{"formula": "SnGeSi4", "sg": "Imm2", "case": "(001) in-plane biaxial strain of +1.5%", "xc": "PET-MAD-S 1.6 (machine-learned potential)", "volume [Å³/atom]": 23.2}